Simulation summary

At the DFT-PBEsol level, substitutional Ga on the Hg site in ordered Cd₀.₇₅Hg₀.₂₅S in Amm2 (1 in 4) (remark: doubtful) shows a ΔE_sub of -0.5 eV.
At the DFT-PBEsol level, substitutional Li on the Mg site in ilmenite-type MgSiO₃ (1 in 8) shows a ΔE_sub of 3.5 eV.
According to PBE+D3(BJ), substitutional S on the As site (next to 3 Al and 1 Ga) in ordered Ga₀.₂Al₀.₈As in Cm (1 in 15) (remark: doubtful: it includes the strain energy of another functional's geometry) has a ΔE_sub of 0.1 eV.
At the rev-vdW-DF2 level, substitutional N on the S site (next to 3 W) in VWS₂Se₂ in P3m1 (1 in 8) shows a ΔE_sub of 1.6 eV.
At the DFT (LDA) level, substitutional vanadium on the Ti site in hafnium zirconium titanium nitride (HfZrTiN₃) in P3m1 (under +3% of biaxial strain in the (0001) plane, 1 in 4) (remark: doubtful: it includes the strain energy of another functional's geometry) shows a ΔE_sub of 1.7 eV.
According to PBE+D3(BJ), substitutional Br on the Te site (site 3 of 4) in ordered W₀.₇₅Mo₀.₂₅Te₂ in Pmm2 (1 in 16) has a ΔE_sub of 0.3 eV.
According to r²SCAN+D3(BJ), substitutional S on the Se site in 1T-TiSe₂ in P3̄m1 (1 in 18) has a ΔE_sub of -0.4 eV.
According to PBE+D3, substitutional Te on the As site in gallium arsenide (GaAs) in I4̄m2 (under -3% of biaxial strain in the (001) plane, 1 in 16) (remark: doubtful: it includes the strain energy of another functional's geometry) has a ΔE_sub of 1.1 eV.
At the rVV10 level, Si substituting for In in InGa3Se4 in P3m1 (1 in 4) (remark: doubtful) shows a ΔE_sub of 1.1 eV.
At the PBE+D3 level, substitutional Ag on the Li site in LiBC in P6₃/mmc (1 in 18) (remark: doubtful: it includes the strain energy of another functional's geometry) shows a ΔE_sub of 3.0 eV.
At the DFT-PBEsol level, substitutional As on the Se site (site 2 of 3) in lead tin selenide (Pb₄SnSe₅) in R3̄m (1 in 20) (remark: doubtful) shows a ΔE_sub of 1.4 eV.
At the MACE-MPA-0+D3(BJ) (machine-learned potential) level, S at a substitutional site in Se in P3₁21 (1 in 27) (remark: doubtful: it relaxed to a cell whose proportions differ from the given one's by over 8%) shows a ΔE_sub of 0.0 eV.
At the DFT-PBE level, substitutional Cd on the In site in InB₃P₂Sb₂ in R3m (1 in 4) (remark: doubtful) shows a ΔE_sub of -0.1 eV.
According to DFT-PBE, substitutional Bi on the Ti site in titanium molybdenum nitride (TiMoN₂) in P6̄m2 (1 in 9) (remark: doubtful: it includes the strain energy of another functional's geometry) has a ΔE_sub of 7.2 eV.
According to WC, F substituting for N (next to 3 Nb and 3 Ta) in TaNb3N4 in P-6m2 (1 in 16) (remark: doubtful: it includes the strain energy of another functional's geometry) has a ΔE_sub of 2.7 eV.
According to DFT-PBE, substitutional Al on the Si site (next to 3 Li and 4 Si) in lithium zinc silicide (Li₂ZnSi₃) in Cm (1 in 12) has a ΔE_sub of -0.4 eV.